Calculated properties

Task: estimate the LDA on r²SCAN+rVV10 geometries result for a vacuum-separated HfO2 (001) slab containing 6 cation planes and constructed from the antipolar orthorhombic structure (space group Pbca) (reference cell for hkl: 10.0 × 5.2 × 5.0 Å, adsorbate loading per face: 2 HF per 52 Å²) (remark: not checked against measurements; sensitive to the arrangement of H).
Answer: magnitude of the difference between its faces' vacuum levels 0.00 eV

Q: What does r²SCAN on r²SCAN+rVV10 geometries give for an unsupported (001) nanosheet comprising 6 cationic layers of t-Hf0.5Zr0.5O2 (P42/nmc) (orientation given in the axes of a 3.6 × 3.6 × 5.2 Å cell, Hf planes alternating with Zr planes, 1 NH3 per surface, in-plane cell area 26 Å²) (remark: not checked against measurements; the film left that phase as it relaxed, and what it became depends on the search; sensitive to the arrangement of H)?
A: The magnitude of the difference between its faces' vacuum levels is 0.00 eV.

Task: estimate the r²SCAN+rVV10 result for an unsupported (001) nanosheet comprising 6 cationic layers of t-ZrO2 (P42/nmc) (reference cell for hkl: 3.6 × 3.6 × 5.2 Å, adsorbate loading per face: 1 HCl per 26 Å²) (remark: not checked against measurements; the film left that phase as it relaxed, and what it became depends on the search; sensitive to the arrangement of H).
Answer: magnitude of the difference between its faces' vacuum levels 0.00 eV